Calculated properties

1. dissociation of adsorbed CH3CH2OH into adsorbed CH3CH2O and H on F-precovered Ru(0001) (11.8 F atoms per nm²), cell cross-section 1.02 nm^2: r²SCAN+rVV10//rev-vdW-DF2 (remark: the same calculation in rev-vdW-DF2 missed its lab check on clean surfaces' barriers) activation energy from the adsorbed reactant 2.17 eV, activation barrier for the back reaction starting from separately adsorbed products 1.24 eV, transition-state energy relative to the gas-phase reactant 0.52 eV, ΔΔE_TS (covered − clean, each vs. gas phase) 0.77 eV
2. reaction Ti(N(CH3)2)3(Cp)* → Ti(CH3NCH2)(N(CH3)2)2(Cp)* + H* on Si-terminated C54-TiSi2(111) precovered with 2.8 (Cp) per nm², cell cross-section 1.82 nm^2: optB88-vdW//rev-vdW-DF2 (remark: the same calculation in rev-vdW-DF2 missed its lab check on clean surfaces' barriers) activation energy from the adsorbed reactant 0.95 eV, transition-state energy relative to the gas-phase reactant 0.00 eV